PET-OMAD-S (machine-learned potential) run on Br₄Li₂Sr in C2/m, no. 12 finished: G_VRH = 6.04 GPa, Young's modulus (Voigt–Reuss–Hill average) = 15.52 GPa, ν_H = 0.285, polycrystalline P-wave velocity = 2.448 km s⁻¹, S-wave velocity of the polycrystalline material = 1.342 km s⁻¹, Θ_D (elastic) = 143.7 K